First-principles data

cubic diamond (carbon), O substitutional, charge +2 by r2SCAN -> O displacement from the ideal lattice site 0.00 Å